Computed values

Be2H4BNO3F2 (space group R3), Ge substituting for B, 1 in 4
functional: r²SCAN+D3(BJ)
energy of substitution: 4.54 eV

Mg3Ni2In2 (space group R-3m), (0001) surface, 13.9 Å film
functional: DFT-PBEsol
work function φ: 2.78 eV

Hf4S7Se, neutral vacant Hf site (site 2 of 4) in a sheet, 36-atom supercell, referenced to the pure elements
functional: DFT (r2SCAN)
remark: doubtful: it includes the strain energy of another functional's geometry
E_f: 8.74 eV

KSrSb (space group P6_3/mmc, hexagonal)
functional: DFT-PBEsol
formation energy: -0.80 eV per atom